ordered InSb0.25As0.75 [P-43m, no. 215], arsenic–antimony anti-site defect pair, charge: 0
functional: r2SCAN+rVV10
energy cost of swapping two nearby atoms: -0.14 eV

monoclinic gallium(III) oxide, pair made of a vacancy on the O sublattice and a Mg atom occupying a Ga lattice site
functional: HSE06
(+1/-1) defect level above the top of the valence band: 3.01 eV
(+1/-1) defect level below the bottom of the conduction band: 1.17 eV

C18H16CdN14O2(10-1) slab [P-1, no. 2], terminated by 2 H over C, from the bulk band edges
functional: HSE06
electron affinity (EA): 2.3 eV

CuIn2PSe2(116) slab [I-4m2, no. 119], terminated by Se over CuIn2P, from the bulk band edges
functional: r2SCAN+rVV10
electron affinity (EA): 4.8 eV

Cd(CH4N2S)2(SCN)2·2H2O [P-1, no. 2], F atom occupying an O lattice site, in equilibrium with the host's decomposition products
functional: r2SCAN+rVV10 with HSE06 band edges
defect formation energy of the +1 charge state for EF at the valence band edge: -0.30 eV
defect formation energy of the -1 charge state for EF at the valence band edge: 4.38 eV

Ag2CdSnSeS3 [Cm, no. 8], F atom occupying a Se lattice site, in the growth environment that most promotes this defect
functional: r2SCAN+rVV10 with HSE06 band edges
defect formation energy of the +1 charge state for EF at the valence band edge: 0.51 eV
defect formation energy of the -1 charge state for EF at the valence band edge: 2.32 eV

BaSrZn2O2Se2 [P3m1, no. 156], vacancy on the Ba sublattice, in the growth environment that most promotes this defect
functional: r2SCAN with HSE06 band edges
formation energy with the Fermi level at midgap: 2.03 eV

MoS2 (molybdenum disulphide) [P6_3/mmc, no. 194], Cl–vacancy pair moving on the S sublattice, bulk 2H, +1 charge state
functional: r2SCAN
remark: In r2SCAN, at the highest saddle, a mostly empty level lies below the host's valence edge, so the defect may not quite hold this charge there
2D migration barrier in the (0 0 1) plane: 2.83 eV
highest transition-state energy among solute hops: 2.83 eV
upper limit of the migration energy for three-dimensional diffusion: 4.84 eV

Rb2SiF6 (rubidium fluorosilicate) [Fm-3m, no. 225], (331) facet, terminated by 2 F over Rb, from the bulk band edges
functional: HSE06
electron affinity (EA): 0.3 eV

RbNaZn2P2 [P-3m1, no. 164], Li atom occupying a Zn lattice site, in the growth environment that most promotes this defect
functional: r2SCAN with HSE06 band edges
remark: further charges may be stable
defect formation energy of the -1 charge state for EF at the valence band edge: 1.32 eV

Ca4TiN4 [P-1, no. 2], Al atom occupying a Ti lattice site
functional: r2SCAN with HSE06 band edges
number of unpaired electrons in the +2 charge state: 1
number of unpaired electrons in the +1 charge state: 0.00
number of unpaired electrons in the 0 charge state: 1
number of unpaired electrons in the -1 charge state: 0.00

ilmenite-type ZnSnO3 [R-3], Zn on Sn's site
functional: r2SCAN with HSE06 band edges
number of unpaired electrons in the +2 charge state: 0.00
number of unpaired electrons in the 0 charge state: 2
number of unpaired electrons in the -1 charge state: 1
number of unpaired electrons in the -2 charge state: 0.00

ZnO (zinc oxide), pair made of a Si atom occupying a Zn lattice site and an Al atom occupying a Zn lattice site
functional: r2SCAN
lowest total energy found for defects 4.56 Å apart minus that of the nearest pair in the +3 charge state: -0.48 eV

3R-molybdenum diselenide [R3m, no. 160], Se-on-Mo antisite defect, in the growth environment that most promotes this defect
functional: r2SCAN+rVV10 with HSE06 band edges
defect formation energy of the +2 charge state for EF at the valence band edge: 3.59 eV
defect formation energy of the +1 charge state for EF at the valence band edge: 2.82 eV
defect formation energy of the 0 charge state for EF at the valence band edge: 2.85 eV
defect formation energy of the -1 charge state for EF at the valence band edge: 3.50 eV
defect formation energy of the -2 charge state for EF at the valence band edge: 4.67 eV
defect formation energy of the -3 charge state for EF at the valence band edge: 6.34 eV

MgCN2 (magnesium cyanamide) [R-3m, no. 166], vanadium atom occupying a Mg lattice site
functional: r2SCAN with HSE06 band edges
(+2/+1) defect level above the top of the valence band: 0.37 eV
(+2/+1) defect level below the bottom of the conduction band: 4.71 eV
(+1/0) defect level above the top of the valence band: 1.94 eV
(+1/0) defect level below the bottom of the conduction band: 3.15 eV
(0/-3) defect level above the top of the valence band: 4.46 eV
(0/-3) defect level below the bottom of the conduction band: 0.62 eV

ZrIr2 [Fd-3m], (311) surface, ending in half a plane of Ir over Zr
functional: r2SCAN
workfunction: 4.5 eV

Mg2Zn3SeS4 [I-4m2, no. 119], Se-on-S antisite defect, 4f site at (0, 0.5, 0.05), at the chemical potential limit giving the lowest defect formation energy
functional: r2SCAN with HSE06 band edges
defect formation energy of the +2 charge state for EF at the valence band edge: 0.10 eV
defect formation energy of the +1 charge state for EF at the valence band edge: 0.01 eV
defect formation energy of the 0 charge state for EF at the valence band edge: 0.01 eV

HfBe [Cmcm], (001) surface, ending in HfBe over HfBe
functional: r2SCAN
Δz of surface Hf (positive away from the slab center): -0.09 Å
Δz of surface Be (positive away from the slab center): -0.03 Å

orthorhombic barium fluoride(100) slab [Pnma, no. 62], terminated by F over F and 2 Ba
functional: r2SCAN
γ_surf: 0.5 J m-2
experiment: BaF2 (phase not stated): surface energy 0.28 J/m² (78 K)

corundum (aluminum oxide), pair made of a C atom occupying an O lattice site and a C atom occupying an O lattice site
functional: HSE06
remark: C_O–C_O(+8) may not be converged; the host may rearrange around C_O–C_O(+8); a level of C_O–C_O may be missing; shallow levels aren't counted
max. stable charge state: 8 e

spinel copper thiochromite(111) slab, terminated by half a plane of Cr over Cu
functional: r2SCAN
Δz of surface Cr (positive away from the slab center): -0.29 Å

YMgAg(10-10) slab [P-62m, no. 189], terminated by Mg over YMgAg
functional: r2SCAN
workfunction: 3.5 eV

BaBAsO5 [P3121], As and B on each other's sites, charge: 0
functional: r2SCAN
energy cost of swapping two nearby atoms: 2.65 eV

TiSn3O8 [Immm, no. 71], Cl atom occupying an O lattice site, Wyckoff site 8m, x = 0.24, y = 0, z = 0.19
functional: r2SCAN with HSE06 band edges
remark: further charges may be stable
emission linewidth at 300 K for hole capture by the 0 charge state: 0.59 eV

Hf0.875Mo0.125O2 [P2_1/c, no. 14], randomly mixed alloy
functional: r2SCAN
ΔHf: -3.6 eV atom⁻¹

Cs3TiCl6 [C2/c], (111) surface, ending in Cs over Cs and Cl
functional: r2SCAN+U+rVV10
Δz of surface Cs (positive away from the slab center): -0.17 Å

BaCa2V2O8(01-15) slab [R-3, no. 148], terminated by O over O and O, from the bulk band edges
functional: HSE06
electron affinity (EA): 2.8 eV

PbTi3O7 [P21/m], (101) surface, ending in O over Ti, from the bulk band edges
functional: HSE06
IP: 6.8 eV

ZnMoTeO6 [P21212], (001) surface, ending in 2 O over Mo
functional: r2SCAN+rVV10
Δz of surface O (positive away from the slab center): 0.00 Å

Ba2Sr2Bi2O(001) slab [I4/mmm, no. 139], terminated by Ba over Bi
functional: r2SCAN+rVV10
Δz of surface Ba (positive away from the slab center): -0.07 Å

Si2(CN2)N2 [Aea2, no. 41], O atom occupying a N lattice site, 8b position, fractional coordinates 0.03, 0.09, 0.06
functional: r2SCAN with HSE06 band edges
number of unpaired electrons in the +1 charge state: 0.00
number of unpaired electrons in the 0 charge state: 1
number of unpaired electrons in the -1 charge state: 0.00

Al4SiC4 [P63mc], neutral Al vacancy, site 2b at 1/3 2/3 0.3, Al-rich
functional: r2SCAN
E_f (unrelaxed): 5.87 eV
ΔM_tot: 1.2 Bohr magnetons